Within r²SCAN+rVV10, MgLiNaSiTe₄ (Pc) is found to have a net magnetic moment μ of 0.00 μB/atom.